First-principles data

Within HSE06+BSE, BN (space group F-43m) (+3% shear strain between [110] and [001]) is found to have an index of refraction n at a wavelength of 589 nm accounting for electron-hole attraction of 2.244. In the lab, unstrained BN (zincblende, F-43m) shows a refractive index of 2.117 (visible range).